La₄SnPTe₂ (P2/m) / r2SCAN+rVV10 / resistivity–mean free path product along the worst axis: 34.8 ×10⁻¹⁶ Ω m²